DFT results

* VW2Mo5 (I4/mmm): DFT (r2SCAN) absorption cross section per unit volume of a small sphere in water from 400 to 700 nm 9.9 μm²/μm³, absorption cross section per unit volume of a small sphere in water from 700 to 1350 nm 4.1 μm²/μm³